First-principles data

La₄Os₄AlGa intermetallic (C2) by HSE06 → density of states N(E) averaged over approximately EF ± 0.2 eV 0.655 states/eV per atom